According to DFT (LDA), hexagonal ScGaO3 (No. 194) has an enthalpy of formation of -3.03 eV/atom.
According to LAK, trigonal LaAl2Ge2 (No. 164) (remark: doubtful: it includes the strain energy of another functional's geometry) has an enthalpy of formation of -0.44 eV/atom.
At the PET-OMat-S (machine-learned potential) level, hexagonal GeSe (No. 194) (remark: doubtful: it includes the strain energy of another functional's geometry) shows an enthalpy of formation of -0.16 eV/atom. When GeSe (Pnma) is measured, the formation enthalpy is -50.3 kJ/mol (298.15 K, fluorine combustion calorimetry).
According to PBE+U, triclinic Mn3CoAg3O8 (No. 2) has an enthalpy of formation of -1.37 eV/atom.
At the revPBE level, cubic CdCo3O4 (No. 221) (remark: not the ground state) shows an enthalpy of formation of -0.58 eV/atom.
At the DFT-r2SCAN level, orthorhombic Ti4WCN4 (No. 44) (remark: doubtful: it includes the strain energy of another functional's geometry) shows an enthalpy of formation of -1.40 eV/atom.
At the PBE+U level, triclinic FeCo4O5 (No. 2) shows an enthalpy of formation of -1.30 eV/atom.
According to DFT-PBE, orthorhombic KLaSi4 (No. 47) has an enthalpy of formation of -0.21 eV/atom.
According to PBE+U, orthorhombic Cs6Gd4Hg12Tl (No. 71) has an enthalpy of formation of -0.14 eV/atom.
According to DFT-r2SCAN, tetragonal ScYN2 (No. 123) has an enthalpy of formation of -2.03 eV/atom.
According to rev-vdW-DF2, monoclinic HfMoS4 (No. 12) has an enthalpy of formation of -1.16 eV/atom.
According to PBEsol+D3, trigonal Pb2ZnI6 (No. 156) has an enthalpy of formation of -1.09 eV/atom.